Simulation summary

compound; symmetry; system; experiment; theory; remark; result
Mg₃Sb₂P₄; P4̄3m; neutral Sb monovacancy (VSb) (site 2 of 2), calculated in a cell of 36 atoms; -; DFT (r2SCAN); -; DOS near EF (about ±0.4 eV) 0.169 states/eV per atom
Hf₂ZrC₃; P2/m; -; -; DFT-PBEsol; -; DOS near EF (about ±0.4 eV) 0.147 states/eV per atom
Pt₂NiCuAl₄; C2; -; -; DFT (LDA); -; DOS near EF (about ±0.4 eV) 0.297 states/eV per atom
CaMn₂Se₄; Fd3̄m; -; -; vdW-DF; not the ground state; "DOS near EF (about ±0.4 eV) 0.505 states/eV per atom; spin polarization around the Fermi energy 85.87 %; highest spin moment of any atom 3.823 μB"
Chevrel-phase Mo₆SnS₈; -; neutral S monovacancy (VS) (3-fold site), calculated in a cell of 30 atoms; -; GFN1-xTB (tight binding); doubtful: the average over energy may be far from the value at the Fermi level itself, and can even change the other way; DOS near EF (about ±0.4 eV) 0.628 states/eV per atom
NbWS₂Se₂; P3m1; substitutional Cl impurity at the S site (ClS) (next to 3 Nb), 1 out of 8; -; GFN1-xTB (tight binding); -; DOS near EF (about ±0.4 eV) 0.419 states/eV per atom
Ag₉Au₅; P3m1; -; -; DFT-PBE; doubtful; DOS near EF (about ±0.4 eV) 0.280 states/eV per atom
Ta₃Al₅; P4/mmm; -; -; DFT (LDA); -; DOS near EF (about ±0.4 eV) 0.458 states/eV per atom
Hf₅ZrC₆; C2/m; neutral C monovacancy (VC) (next to 4 Hf and 2 Zr), calculated in a cell of 24 atoms; -; DFT-PBEsol; -; DOS near EF (about ±0.4 eV) 0.208 states/eV per atom
GaAlAsBi; R3m; -; -; DFT (LDA); -; DOS near EF (about ±0.4 eV) 0.048 states/eV per atom
MoN (molybdenum mononitride); P6₃/mmc; substitutional Bi impurity at the Mo site (BiMo) (site 1 of 2), 1 out of 16; -; r²SCAN+SOC; -; DOS near EF (about ±0.4 eV) 0.385 states/eV per atom
Ge5Si2C; P3m1; under -0.5% of biaxial strain in the (0001) plane (on the ordered crystal's own axes); -; GFN1-xTB (tight binding); -; DOS near EF (about ±0.4 eV) 0.152 states/eV per atom
ZrPt₃Si₄; Pm; neutral antisite Pt on the Si sublattice (PtSi) (site 4 of 4), calculated in a cell of 32 atoms; -; DFT (LDA); -; DOS near EF (about ±0.4 eV) 0.431 states/eV per atom
Ge₇C; P3m1; substitutional In impurity at the Ge site (InGe) (site 5 of 7), 1 out of 28; -; DFT (r2SCAN); -; DOS near EF (about ±0.4 eV) 0.138 states/eV per atom
CaMnSi; P4/nmm; substitutional Ga impurity at the Si site (GaSi), 1 out of 8; -; DFT (LDA); -; "DOS near EF (about ±0.4 eV) 0.751 states/eV per atom; spin polarization around the Fermi energy -25.00 %; total spin moment per cell 17.2 μB; highest spin moment of any atom 2.562 μB"
ScTiB₄; Immm; -; -; DFT-PBE; -; "DOS near EF (about ±0.4 eV) 0.231 states/eV per atom; direction-averaged Drude plasma frequency 4.944 eV; orientationally averaged ρλ figure of merit 12.49 10⁻¹⁶ Ω m²; E_mix (ref. TiB₂ and ScB₂, both P6/mmm) 17.55 meV/atom"
Si2GeC; P-4m2; -; -; DFT-PBEsol; -; DOS near EF (about ±0.4 eV) 0.218 states/eV per atom
rocksalt zirconium carbide; -; -; -; DFT-PBEsol; -; DOS near EF (about ±0.4 eV) 0.157 states/eV per atom
GeSSe; P3̄m1; neutral Se monovacancy (VSe), calculated in a cell of 54 atoms; -; DFT (r2SCAN); -; DOS near EF (about ±0.4 eV) 0.145 states/eV per atom
TiCrC₂; R3̄m; neutral Cr monovacancy (VCr), calculated in a cell of 28 atoms; -; rSCAN; -; DOS near EF (about ±0.4 eV) 0.469 states/eV per atom
K3NaAu8; P3m1; -; -; DFT-PBE; -; "DOS near EF (about ±0.4 eV) 0.242 states/eV per atom; E_mix (ref. KAu₂ and NaAu₂, both P63/mmc) 7.030 meV/atom"
NbMoSe₂Te₂; P6̄m2; substitutional Bi impurity at the Te site (BiTe), 1 out of 8; -; PBE+D3(BJ); -; DOS near EF (about ±0.4 eV) 0.417 states/eV per atom
NiAs-type CrSb; P63/mmc; -; ordered moment 2.8 μB (NiAs type, for Cr, neutron diffraction); DFT-PBE; -; "DOS near EF (about ±0.4 eV) 0.566 states/eV per atom; spin polarization around the Fermi energy 36.70 %; highest spin moment of any atom 2.851 μB"
NiAl5; C2/m; Ge substituting for Al (site 1 of 3), under +4.5% of biaxial strain in the (001) plane ({111} on the underlying cubic axes), 3.33% Ge; -; rev-vdW-DF2; -; DOS near EF (about ±0.4 eV) 0.397 states/eV per atom
Mg₃AlSi₈; R3̄m; -; -; DFT-PBEsol; doubtful; DOS near EF (about ±0.4 eV) 0.234 states/eV per atom
MoRu; P6̄m2; -; -; DFT (r2SCAN); -; DOS near EF (about ±0.4 eV) 0.907 states/eV per atom
Al₅N₂P₂As; R3m; -; -; DFT-PBEsol; -; DOS near EF (about ±0.4 eV) 0.072 states/eV per atom
SnGe; P3m1; -; -; DFT-PBEsol; -; DOS near EF (about ±0.4 eV) 0.148 states/eV per atom
Ti₆CN₅; P1̄; substitutional Se impurity at the N site (SeN) (site 1 of 3), 1 out of 10; -; r²SCAN+SOC; -; DOS near EF (about ±0.4 eV) 0.402 states/eV per atom
2H-tantalum disulfide; -; neutral Ta monovacancy (VTa), calculated in a cell of 24 atoms; -; PBE+D3(BJ); doubtful; DOS near EF (about ±0.4 eV) 0.594 states/eV per atom
Zr₃Tl; Pm3̄n; -; -; rSCAN; -; DOS near EF (about ±0.4 eV) 0.936 states/eV per atom
CuZnO₂; P3m1; neutral O monovacancy (VO) (site 1 of 6), calculated in a cell of 48 atoms; -; DFT (r2SCAN); -; DOS near EF (about ±0.4 eV) 0.570 states/eV per atom